Computed values

compound; space group; method; result
TiPS; P4/nmm, #129; SG4; volume per atom 14.1 Å³ per atom
Zn₃S₂Se; Cmc2₁, #36; DFT-HSE06; E_f -0.93 eV atom⁻¹
Al₄HgIn₃Zn₄; I4mm, #107; DFT-PBEsol; volume per atom 18.6 Å³ per atom
InCuNO; Pmc2₁, #26; r²SCAN+rVV10; average DOS within approximately ±0.2 eV of the Fermi level 0.533 states/eV per atom